Calculated properties

When YBaTe₂ (space group R3̄m, #166) is calculated with r²SCAN+rVV10, the average QTAIM charge of Ba is 1.26 e, the average QTAIM charge of Y is 1.74 e and the average QTAIM charge of Te is -1.50 e.
When CoMo₁₂Si₃ (space group Pmmm, #47) is calculated with DFT-r2SCAN, the average QTAIM charge of Mo is 0.20 e, the average QTAIM charge of Co is -0.44 e and the average QTAIM charge of Si is -0.64 e.
We ran DFT-r2SCAN on Zn₄AuPd (space group C2/m, #12) and found that its stiffness coefficient c11 is 177 GPa, its stiffness coefficient c12 is 126 GPa, its stiffness coefficient c13 is 99.5 GPa, its stiffness coefficient c22 is 131 GPa, its stiffness coefficient c23 is 125 GPa and its stiffness coefficient c33 is 151 GPa.
When Ac₂OC₂N₄ (space group C2/c, #15) is calculated with DFT-r2SCAN, the formation energy per atom is -1.48 eV atom⁻¹.
When Mg2CoAuN (space group P4/mmm) is calculated with DFT-r2SCAN, the ε1 at 633 nm is -5.3 and the imaginary part of the dielectric function at 633 nm is 20.
When Zr₂S₃ (space group P2₁/m, #11) is calculated with DFT-r2SCAN, the N(EF) is 0.19 per eV per atom.
We ran r²SCAN+rVV10 on InNaRb₂Sb₂ (space group Ibam, #72) and found that its electron mass parallel to the a-axis is 0.63 m0, its electron effective mass along the c axis is 1.5 m0 and its effective mass of electrons along the crystallographic b axis is 1.8 m0.
When HgRb₄P₂S₈ (space group P1̄, #2) is calculated with r²SCAN+rVV10 shifted to the HSE06 gap, the refractive index extrapolated to infinite wavelength is 2.05, the electronic contribution to the dielectric constant is 4.22, the real part of the complex refractive index at 589 nm is 2.14, the Δn(λ → ∞) is 0.179, the birefringence at a wavelength of 589 nm is 0.219 and the constringence is 17.